asymmetric Σ75 boundary between bcc Mo grains with (3 -4 0) and (2 -11 10) boundary planes, misorientation 52.2°, with an interstitial H atom, site ranked 148 of 210 from the most stable by a learned potential, 0.67 solute atoms per nm² by r2SCAN (remark: not checked against measurements) -> ΔE_seg (reference: solute at its most stable site in bulk Mo, negative = favourable) -0.17 eV